Compound, Symmetry, Theory, Result
monoclinic Sc₂RuGe₂, "C2/m, no. 12", r2SCAN, Ge 4p electron count per atom (filled states) 3.1; occupied Ge 4p band center relative to the Fermi level -3.29 eV
monoclinic KFe₂(HSeO₃)(SeO₃)₃, "P2, no. 3", r2SCAN+U, Se 4p electron count per atom (filled states) 2.1; barycentre of the filled part of the Se 4p band referenced to the valence band edge Ev -4.89 eV; O 2p electron count per atom (filled states) 5.0; barycentre of the filled part of the O 2p band referenced to the valence band edge Ev -2.88 eV
monoclinic Na₂YSbTe₄, "P2/m, no. 10", r2SCAN+rVV10, Te 5p electron count per atom (filled states) 4.7; barycentre of the filled part of the Te 5p band referenced to the valence band edge Ev -1.97 eV
monoclinic In₇Sn₄Bi, "C2/m, no. 12", r2SCAN, Sn 5p electron count per atom (filled states) 2.4; occupied Sn 5p band center relative to the Fermi level -2.77 eV; Bi 6s electron count per atom (filled states) 1.7; occupied Bi 6s band center relative to the Fermi level -10.77 eV; Bi 6p electron count per atom (filled states) 3.1; occupied Bi 6p band center relative to the Fermi level -2.75 eV
monoclinic La₆SbS₅, "C2/m, no. 12", r2SCAN+rVV10, La 5d electron count per atom (filled states) 2.1; La 4f electron count per atom (filled states) 0.2; occupied La 4f band center relative to the Fermi level -2.35 eV; Sb 5s electron count per atom (filled states) 1.4; occupied Sb 5s band center relative to the Fermi level -9.37 eV; Sb 5p electron count per atom (filled states) 3.6
cubic MgRuRhSb, "F4̄3m, no. 216", r2SCAN, Ru 4d electron count per atom (filled states) 7.9; occupied Ru 4d band center relative to the Fermi level -2.68 eV; Rh 4d electron count per atom (filled states) 8.7; occupied Rh 4d band center relative to the Fermi level -3.32 eV; Sb 5s electron count per atom (filled states) 1.5; occupied Sb 5s band center relative to the Fermi level -11.54 eV
monoclinic Ag(BF₄)₂, "C2/m, no. 12", r2SCAN+rVV10, Ag 4d electron count per atom (filled states) 9.3; barycentre of the filled part of the Ag 4d band referenced to the valence band edge Ev -1.77 eV; B 2p electron count per atom (filled states) 0.8; barycentre of the filled part of the B 2p band referenced to the valence band edge Ev -5.02 eV; F 2p electron count per atom (filled states) 5.5; barycentre of the filled part of the F 2p band referenced to the valence band edge Ev -2.79 eV
Ag3GeF6, Pnnm, r2SCAN, F 2p electron count per atom (filled states) 5.6; occupied F 2p band center relative to the Fermi level -6.00 eV
CuC10N2H6I4Br2, P-1, r2SCAN+rVV10, Cu 3d electron count per atom (filled states) 9.4; barycentre of the filled part of the Cu 3d band referenced to the valence band edge Ev -2.55 eV; C 2p electron count per atom (filled states) 2.7; barycentre of the filled part of the C 2p band referenced to the valence band edge Ev -5.47 eV; N 2p electron count per atom (filled states) 3.4; barycentre of the filled part of the N 2p band referenced to the valence band edge Ev -5.60 eV
Ga2SnF8, P-3m1, r2SCAN, Ga 4s electron count per atom (filled states) 0.4; barycentre of the filled part of the Ga 4s band referenced to the valence band edge Ev -7.13 eV; Ga 4p electron count per atom (filled states) 0.6; barycentre of the filled part of the Ga 4p band referenced to the valence band edge Ev -4.76 eV; Sn 5s electron count per atom (filled states) 1.8; barycentre of the filled part of the Sn 5s band referenced to the valence band edge Ev -2.85 eV
trigonal NaPuVBr₆, "P3̄1c, no. 163", r2SCAN+U, Pu 6d electron count per atom (filled states) 1.8; Pu 5f electron count per atom (filled states) 5.3; barycentre of the filled part of the Pu 5f band referenced to the valence band edge Ev -1.05 eV; V 3d electron count per atom (filled states) 3.6; barycentre of the filled part of the V 3d band referenced to the valence band edge Ev -0.71 eV; Br 4p electron count per atom (filled states) 5.4
monoclinic La₄Ag₃Au, "Pm, no. 6", r2SCAN, Au 5d electron count per atom (filled states) 9.5; occupied Au 5d band center relative to the Fermi level -5.01 eV